DFT (r2SCAN) run on Co3B (Pnma) finished: calculated band gap = 0.00 eV [expt.: band gap 0 eV (a metal, no gap)]